DFT results

Q: What does PBEsol ΔSCF on HSE06 geometries give for the mean line of the regular Si atoms inside the amorphous SiO2 on the channel's lower face in a stack of HfO<sub>2</sub>/SiO<sub>2</sub> (IL)/Si(110) (remark: one small model of the interface; the frozen core made Si's shifts 12% too large in test molecules; includes this model's interface dipole)?
A: The core-level Si 2p binding-energy shift (relative to the mean line inside the Si) is 3.05 eV.

Q: What does PBEsol ΔSCF on HSE06 geometries give for a Si atom (bonded to 1 H at 1.49 Å and 3 Si at 2.31 to 2.36 Å; 0.9 Å into the Si from the interface) in a stack of model 3 of the SiO<sub>2</sub>/Si(001) interface (remark: atoms' shifts narrowly missed their lab check; one small model of the interface; the frozen core made Si's shifts 12% too large in test molecules)?
A: The core-level Si 2p binding-energy shift (relative to the mean line inside the Si) is -0.04 eV, the initial-state part of the Si 2p shift (relative to the mean line inside the Si) is -0.34 eV and the final-state (screening) part of the Si 2p shift (relative to the mean line inside the Si) is 0.30 eV.

Q: What does HSE06 ΔSCF on r2SCAN geometries give for an O vacancy in sinoite (N<sub>2</sub>OSi<sub>2</sub>) (charge -2, atom: Si with 3 N at 1.77 to 2.10 Å and 2 Si at 2.37 to 2.41 Å, 1.2 Å from the defect) (remark: such values missed their lab check; the frozen core may make Si's shifts 10 to 20% too large)?
A: The core-level Si 2p binding-energy shift (relative to the perfect crystal) is -3.29 eV.

Q: What does HSE06 ΔSCF give for a Si atom (bonded to 1 F at 1.58 Å and 3 O at 1.58 to 1.62 Å; bonded to the added F; 4.4 Å into the amorphous SiO2 from the interface) at an O vacancy with added F (charge 0; spin moment 1 μB; 3.8 Å into the amorphous SiO2 from the interface) in a stack of SiO<sub>2</sub>/Si<sub>0.75</sub>Ge<sub>0.25</sub>(001) stack with the Si<sub>0.75</sub>Ge<sub>0.25</sub> coherently strained to silicon (remark: atoms' shifts narrowly missed their lab check; one small model of the interface; the alloy is an ordered stand-in; the mean of any spin-split line; the frozen core made Si's shifts 12% too large in test molecules)?
A: The core-level Si 2p binding-energy shift (relative to the same atom without the defect) is 0.58 eV.